Simulation summary

gaseous MoI4⁻ (quartet, anion of: molybdenum tetraiodide) was studied in ωB97M-V//ωB97X-D3(BJ) (remark: the doublet is spin-contaminated, so the true gap may differ much), where its change in electronic energy from quartet to doublet equals 0.44 eV. gaseous NbFCl (name: chlorofluoroniobium) was studied in r2SCAN-D4//ωB97X-D3(BJ) (remark: the doublet is spin-contaminated, so the true gap may differ much), where its change in electronic energy from quartet to doublet equals 0.51 eV. Within B2GP-PLYP-D3(BJ)//ωB97X-D3(BJ), gaseous MoCl2(CO)⁺ (quartet, cation of: carbonyldichloromolybdenum) (remark: the doublet is spin-contaminated, so the true gap may differ much) is found to have a change in electronic energy from quartet to doublet of 0.34 eV. Within ωB97M-V//ωB97X-D3(BJ), gaseous PdS⁺ (quartet, cation of: palladium monosulfide) (remark: the doublet is spin-contaminated, so the true gap may differ much) is found to have a change in electronic energy from quartet to doublet of 0.27 eV. gaseous MoMeF3⁻ (quartet, anion of: trifluoro(methyl)molybdenum) was studied in PBE0-D3(BJ)//ωB97X-D3(BJ), where its change in electronic energy from quartet to doublet equals 0.37 eV. Within B2GP-PLYP-D3(BJ)//ωB97X-D3(BJ), gaseous ZrBr (name: zirconium monobromide) (remark: the doublet is spin-contaminated, so the true gap may differ much; a ground state's spin is unsure) is found to have a change in electronic energy from quartet to doublet of 0.09 eV. Within ωB97M-V//ωB97X-D3(BJ), gaseous Mo(iPrCp)H2 (name: dihydrido(isopropylcyclopentadienyl)molybdenum) is found to have a change in electronic energy from quartet to doublet of 0.20 eV. gaseous NbOF⁻ (quartet, anion of: fluorooxoniobium) was studied in ωB97M-V//ωB97X-D3(BJ) (remark: the doublet is spin-contaminated, so the true gap may differ much; a ground state's spin is unsure), where its change in electronic energy from quartet to doublet equals 0.13 eV.